Computed values

[hybrid DFT (HSE06)] Br₈Mn₂PuRb (space group No. 147): computed E_g = 3.20 eV
[r²SCAN+rVV10] ordered SnTe₀.₅S₀.₅ (space group No. 26): computed E_g = 0.33 eV
[hybrid DFT (HSE06)] As₂PSeSr₆ (space group No. 14): computed E_g = 0.00 eV
[hybrid DFT (HSE06)] La₂PtSi₂ (space group No. 12): computed E_g = 0.00 eV
[hybrid DFT (HSE06)] C₁₆H₁₁CdIN₂O (space group No. 2): computed E_g = 2.40 eV
[hybrid DFT (HSE06)] C₈H₁₀N₂O₄ (space group No. 2): computed E_g = 4.37 eV
[hybrid DFT (HSE06)] O₆PbRuTe (space group No. 149): computed E_g = 1.99 eV
[r²SCAN+U] Br₆CeNa₃ (space group No. 5): computed E_g = 2.15 eV
[DFT (r2SCAN)] ScCuSi (space group P63mc): computed E_g = 0.00 eV
[hybrid DFT (HSE06)] Cl₈CsMn₂Pb (space group No. 147): computed E_g = 0.67 eV
[r²SCAN+rVV10] RbS₃Tl (space group No. 4): computed E_g = 1.22 eV
[hybrid DFT (HSE06)] C₁₂H₁₁N₂O₈V (space group No. 11): computed E_g = 3.20 eV
[r²SCAN+U] BaCu₅La₄O₁₂ (space group No. 83): computed E_g = 1.35 eV
[DFT (r2SCAN)] LaPtAs (space group I41md): computed E_g = 0.00 eV
[hybrid DFT (HSE06)] GeSi15 (space group P1): computed E_g = 1.12 eV
[hybrid DFT (HSE06)] Be₂O₇Si₂Sr (space group No. 31): computed E_g = 7.36 eV
[hybrid DFT (HSE06)] BrCl₃Rb (space group No. 1): computed E_g = 3.53 eV
[hybrid DFT (HSE06)] Bi₂FeO₆Ti (space group No. 6): computed E_g = 1.28 eV
[DFT (r2SCAN)] BiC₂GeSc₄ (space group No. 187): computed E_g = 0.00 eV
[DFT (r2SCAN)] Ni₄Y₃Zn₂ (space group No. 12): computed E_g = 0.00 eV
[DFT (r2SCAN)] LaPdCuGe2 (space group P4/nmm): computed E_g = 0.00 eV
[hybrid DFT (HSE06)] BaCaISb (space group No. 166): computed E_g = 2.44 eV
[hybrid DFT (HSE06)] K2CuCdF6 (space group P4/mmm): computed E_g = 3.76 eV
[hybrid DFT (HSE06)] Cl₂I₄PaRb₂ (space group No. 12): computed E_g = 3.22 eV